Calculated properties

With r2SCAN, we obtain for SnPtLaLi (space group No. 216) an average volume per atom of 21 Å³/atom.